First-principles data

Q: What does rev-vdW-DF2 give for surface reaction Si3H8* → SiH3SiH2* + SiH3* over Si-terminated C54-phase TiSi2(111) pre-covered by 1.7 adsorbed C6H6 per square nanometre (1.82 nm² cell)?
A: The stretched Si–Si distance of the dissociating bond in the transition state is 3.27 Å, the rigid-slab imaginary frequency at the first-order saddle point, given as a positive number is 118 cm-1, the q_ads(TS), net Bader charge is -0.75 e and the zero-point vibrational energy correction to the forward reaction barrier is -0.08 eV.